MACE-MPA-0 (machine-learned potential) run on Cd6TeSSe4 [Cm] finished: volume = 30.6 Å³/atom
optB86b-vdW run on 2H-WTe2 finished: volume = 25.4 Å³/atom